DFT results

Within HSE06 ΔSCF on r2SCAN+rVV10 geometries, a surface Zr atom (bonded to 6 O, and to F of the adsorbate; 1.1 Å below the adsorbate-free surface's top heavy atom) beside intact adsorbed CHF3 on ZrO₂(1̄11) (monoclinic, clean surface) (coverage 0.75 per nm²) (remark: its lab check passed, but had no case like this; less sure for a transition metal in a compound) is found to have a core-level Zr 3d5/2 binding-energy shift (relative to the substrate's own line) of 0.23 eV.